{"formula": "VK3O4", "sg": "P-1", "case": "gap: HSE06", "xc": "the Bethe-Salpeter equation (on r²SCAN's bands)", "BSE binding energy of the lowest singlet exciton [eV]": 3.098, "energy offset ΔE of the lowest optically bright exciton from the lowest singlet state [meV]": 389, "total oscillator strength of the first bright excitonic transition [per nm³]": 0.16, "oscillator strength of the first bright exciton along its strongest polarization direction [per nm³]": 0.5, "energy of the lowest singlet exciton relative to the lowest triplet [meV]": 351.5}
{"formula": "Na2PtBr6", "sg": "Fm-3m", "xc": "r²SCAN+rVV10", "density ρ [g/cm^3]": 4.65, "formation energy ΔEcp relative to the most competing phases [meV per atom]": 87, "E_coh per atom [eV/atom]": 2.84}
{"formula": "NbBiO4", "sg": "Pnna", "xc": "r2SCAN meta-GGA", "net spin moment [μ_B/atom]": 0.00}
{"formula": "Ir2TeBr5", "sg": "P-1", "xc": "r²SCAN+D4", "V/N [Å3/atom]": 26.2}
{"formula": "CrAsO4", "sg": "Cmcm", "xc": "r2SCAN meta-GGA", "V/N [Å3/atom]": 11.1}
{"formula": "MnNi6CuH", "sg": "F-43m", "xc": "r2SCAN meta-GGA", "density ρ [g/cm^3]": 8.74, "E_coh per atom [eV/atom]": 4.20, "density of states at the Fermi energy [per eV per atom]": 0.792}
{"formula": "Ga2Nb", "sg": "Cmmm", "xc": "r2SCAN meta-GGA", "theoretical bandgap energy [eV]": 0.00}
{"formula": "MnO", "sg": "P6_3/mmc", "xc": "r²SCAN+U", "largest atom-resolved magnetic moment [μ_B]": 4.23, "net magnetization [T]": 0.00, "energy gain of the FM state over the most stable alternative spin configuration [meV per magnetic atom]": -99, "measured": "MnO (rock-salt, Fm-3m): ordered moment = 4.7 μB (for Mn)"}
{"formula": "Mo5SiB2", "sg": "I4/mcm", "xc": "DFT (PBE)", "density ρ [g/cm^3]": 8.65, "formation energy ΔEcp relative to the most competing phases [meV per atom]": 2, "E_coh per atom [eV/atom]": 6.49, "density of states at the Fermi energy [per eV per atom]": 0.62, "measured": "density = 8.81 g/cm³ (T2)"}
{"formula": "PtIBr", "sg": "R-3", "xc": "r²SCAN+D4", "E_f [eV/atom]": -0.21}
{"formula": "Mo2KF6", "sg": "I-4m2", "xc": "r²SCAN+U", "E_f [eV/atom]": -2.62}
{"formula": "Pa3Fe4KO12", "sg": "Amm2", "xc": "r²SCAN+U", "V/N [Å3/atom]": 14.6}